DFT results

crystal & space group & method & remark & average volume per atom [Å3/atom] \\
\hline
Mg3V2O8 & R-3m & SevenNet-l3i5 (machine-learned potential) & - & 11.6 \\
NiPt$_{3}$Ag$_{2}$Cu$_{2}$Al$_{8}$ & No. 42 & DFT-PBEsol & - & 14.4 \\
Co$_{2}$In$_{3}$AgCu$_{4}$ & No. 38 & DFT-r2SCAN & - & 15.4 \\
Pd$_{10}$Au$_{2}$In$_{3}$Bi & No. 47 & DFT-PBEsol & - & 16.2 \\
Hf$_{2}$Ni$_{3}$ & No. 64 & DFT-HSE06 & - & 14.9 \\
FeIr$_{2}$Ni & No. 119 & SevenNet-l3i5 (machine-learned potential) & - & 12.7 \\
Hf$_{2}$AgCu & No. 99 & DFT-PBEsol & - & 17.6 \\
CdPb$_{5}$S$_{6}$ & No. 12 & DFT-HSE06 & - & 25.6 \\
TaMo$_{5}$Pt$_{10}$ & No. 71 & DFT-PBEsol & - & 15.1 \\
RbMgP & No. 129 & DFT-r2SCAN & - & 26.7 \\
CaNbSn & No. 139 & PET-MAD-S 1.6 (machine-learned potential) & - & 25.0 \\
ReNi4 & I4/m & DFT-PBEsol & - & 11.1 \\
In$_{3}$GaAl$_{3}$N$_{7}$ & No. 8 & DFT-PBEsol & - & 12.6 \\
ZnSb$_{2}$ & No. 96 & PET-OMat-S+D3(BJ) (machine-learned potential) & - & 30.9 \\
YLu3Si4 & Cm & PET-MAD-S 1.6 (machine-learned potential) & - & 20.2 \\
PdAuAl$_{2}$ & No. 31 & DFT-r2SCAN & - & 16.2 \\
La6InPbGe & P-6 & DFT-r2SCAN & - & 32.8 \\
Ti$_{2}$Mo$_{2}$C$_{3}$ & No. 2 & DFT-PBEsol & - & 11.2 \\
TaIr$_{2}$Ga & No. 139 & PET-MAD-S 1.6 (machine-learned potential) & - & 15.2 \\
SrPdGa$_{2}$Si & No. 5 & r2SCAN+SOC & - & 19.4 \\
MgRuO4 & P2/c & MACE-MPA-0 (machine-learned potential) & - & 11.2 \\
GaB$_{4}$AsP$_{3}$Sb & No. 1 & DFT-HSE06 & - & 14.6 \\
Mo$_{2}$W$_{3}$Al & No. 8 & SevenNet-0 (machine-learned potential) & - & 15.9 \\
BeZn$_{3}$S$_{4}$ & No. 215 & PET-MAD-S 1.6 (machine-learned potential) & - & 18.2 \\
Ta$_{3}$Al$_{2}$C & No. 213 & r2SCAN+SOC & - & 14.6 \\
Pb$_{4}$SnSe$_{2}$Te$_{3}$ & No. 44 & DFT-HSE06 & - & 32.1 \\
Sc$_{2}$GeSe & No. 166 & DFT-PBEsol & - & 20.1 \\
Bi2S2Se & R-3m & MACE-MPA-0+D3(BJ) (machine-learned potential) & - & 26.8 \\
NiAgSe$_{3}$ & No. 12 & DFT-PBEsol & - & 19.3 \\
CuAgGeS$_{3}$ & No. 1 & DFT-r2SCAN & - & 20.1 \\
Sc$_{4}$TeS$_{3}$Se & No. 2 & DFT-r2SCAN & - & 21.6 \\
TaMoWAl & No. 139 & EAM (force field) & doubtful: it relaxed to a cell whose proportions differ from the given one's by over 8% & 16.7 \\